[r2SCAN meta-GGA] NbSi2 (niobium silicide) (P6222), O interstitial (O_{i}), most stable site, O next to 2 Si: d_min(O-Si) = 1.68 Å, distance from O to the nearest ideal Si lattice site = 1.29 Å